We ran r2SCAN+rVV10 on a Si dangling bond (backed by three Si, a centre of the Pb family) near the interface of Si(001)/Si2N2O interface (0.8 Å into the Si from interface 1, total charge 0, reaction: Si• + HF → Si-F + H) (remark: one path at one site in one model; the released atom ends up bonded, not free; an end point may not be fully relaxed; the path dips below its start; not checked against measurements) and found that its energy of the initial state relative to the neutral dangling bond alone and HF in the gas is 0.05 eV.
When a Si dangling bond (backed by two C and one N) near the interface of nitrided SiO2 on 4H-SiC(11-20) (0.6 Å into the 4H-SiC from interface 1, total charge 0, reaction: Si• + HF → Si-F + H) is calculated with HISS (remark: one path at one site in one model; not checked against measurements), the energy of the initial state relative to the neutral dangling bond alone and HF in the gas is 0.07 eV, the energy of the transition state relative to the neutral dangling bond alone and HF in the gas is 1.00 eV and the reaction energy from separated reactants to separated products is -0.77 eV.
When a Si dangling bond (backed by two O and one Si) near the interface of SiO2 on Si0.75Ge0.25(110) strained to Si (1.4 Å into the amorphous SiO2 from interface 1, total charge 0, reaction: Si• + HF → Si-F + H) is calculated with LC-ωPBE (remark: one path at one site in one model; not checked against measurements), the energy of the initial state relative to the neutral dangling bond alone and HF in the gas is 0.39 eV, the energy of the transition state relative to the neutral dangling bond alone and HF in the gas is 1.20 eV, the energy of the final state relative to the neutral dangling bond alone and HF in the gas is -0.68 eV and the reaction energy from separated reactants to separated products is -0.74 eV.
We ran DFT-r2SCAN on a Si dangling bond (backed by three Si, a centre of the Pb family) near the interface of Si(110)/SiO2 interface (0.9 Å into the Si from interface 1, total charge 0, reaction: Si• + HF → Si-F + H) (remark: one path at one site in one model; the released atom ends up bonded, not free; not checked against measurements) and found that its energy of the initial state relative to the neutral dangling bond alone and HF in the gas is -0.07 eV, its energy of the transition state relative to the neutral dangling bond alone and HF in the gas is 0.97 eV, its energy of the final state relative to the neutral dangling bond alone and HF in the gas is -0.26 eV and its reaction energy from separated reactants to separated products is 0.25 eV.